Computed values

r²SCAN+rVV10 gives the (11-20) surface of HfTi3S6 (R-3) a specific surface energy of 1.00 J/m².
r²SCAN+rVV10 predicts that Tl3GaTe4(100) surface (I-42m) has a specific surface energy of 0.32 J/m².
r²SCAN+rVV10 gives PdPtS2(120) surface (P42/m) (remark: may be polar) a specific surface energy of 1.25 J/m².
r²SCAN gives Sr3Zr2O6(100) surface (Cmc21) a specific surface energy of 0.93 J/m².
r²SCAN gives Sc3C2(100) surface (C2/m) a specific surface energy of 1.08 J/m².
r²SCAN gives Sr4H2O3(0001) surface (R-3m) a specific surface energy of 0.30 J/m².
r²SCAN gives TaW3B4(001) surface (Imm2) a specific surface energy of 2.90 J/m².
r²SCAN+rVV10 predicts that Li2W5S12(102) surface (P2) has a specific surface energy of 0.84 J/m².
r²SCAN+rVV10 gives the (101) surface of chalcopyrite BeSiSb2 (I-42d) a specific surface energy of 0.95 J/m².
r²SCAN+rVV10 gives the (11-20) surface of HgIn2S4 (R3m) a specific surface energy of 0.58 J/m².
r²SCAN predicts that Sc2Co3Ga(20-25) surface (R-3m) has a specific surface energy of 2.00 J/m².
r²SCAN+rVV10 gives the (015) surface of NaGaO2 (Pnma) a specific surface energy of 0.96 J/m².
r²SCAN+rVV10 gives ordered Hg0.5Zn0.5Te0.25Se0.75(001) surface (C2) a specific surface energy of 0.42 J/m².
r²SCAN+rVV10 predicts that the (010) surface of Na5WSbSe8 (Fdd2) (remark: perhaps lowered by a distortion) has a specific surface energy of 0.32 J/m².
r²SCAN+rVV10 gives PbCdI4(112) surface (I41/a) a specific surface energy of 0.21 J/m².
r²SCAN+rVV10 predicts that La4Ir9Si2(01-12) surface (P-3m1) has a specific surface energy of 2.05 J/m².
r²SCAN+rVV10 predicts that Al4BiSb3(211) surface (I-42m) has a specific surface energy of 0.78 J/m².
r²SCAN predicts that the (101) surface of Ba2ZnO3 (Imm2) has a specific surface energy of 0.55 J/m².
r²SCAN gives VReSi4(111) surface (Cmmm) a specific surface energy of 2.16 J/m².
r²SCAN predicts that Fe6AlGe(0001) surface (P-6m2) has a specific surface energy of 1.84 J/m².
r²SCAN predicts that NiGa16TiSn6O40(02-1) surface (P1) (spin-restricted) (remark: may be polar) has a specific surface energy of 1.09 J/m².
r²SCAN+rVV10 gives Bi3SbS6(001) surface (P21/m) a specific surface energy of 0.32 J/m².
r²SCAN predicts that the (10-11) surface of NaTiO(OH)3 (R-3) has a specific surface energy of 0.32 J/m².
r²SCAN+rVV10 predicts that SbAsO3(010) surface (P21/c) has a specific surface energy of 0.15 J/m².
r²SCAN gives BePtBr6(130) surface (Cm) a specific surface energy of 0.08 J/m².
r²SCAN predicts that zinc tantalate(110) surface (Pbcn) has a specific surface energy of 1.08 J/m².
r²SCAN predicts that VRe2N2(0001) surface (P63/mmc) has a specific surface energy of 2.64 J/m².
r²SCAN+rVV10 predicts that a (010)-oriented surface of KV2Mo2O8(AsO4) (P212121) has a specific surface energy of 0.42 J/m².
r²SCAN+rVV10 predicts that the (001) surface of Bi2SeS3 (Cmc21) has a specific surface energy of 0.28 J/m².
r²SCAN predicts that zinc silicon phosphide(010) surface (Pna21) (same facet, different termination) has a specific surface energy of 0.88 J/m².
r²SCAN predicts that BaPt5(21-31) surface (P6/mmm) has a specific surface energy of 1.50 J/m².
r²SCAN+rVV10 gives CsBa4Ge3(213) surface (I4/mcm) a specific surface energy of 0.53 J/m².